Calculated properties

When Y2CdZrO6 (P21/c) is calculated with DFT (PBE), the Hill-averaged shear modulus GH is 46.18 GPa and the modulus of elasticity (Hill average) is 119.9 GPa.
When TaTiSi₄(110) (F222) (8.3 Å slab) is calculated with DFT (PBEsol), the surface energy σ is 2.7 J m-2.
When a sheet of Bi₂OS₂ (P4/nmm) (number of layers: 2) is calculated with r2SCAN+D3(BJ), the energy of cleavage is 0.6 J m-2.
We ran DFT (PBE) on Ti₂Hf(110) (C2/m) (11.5 Å slab) and found that its mean density of states in a window of roughly ±0.2 eV centred on EF is 1.206 states/eV per atom.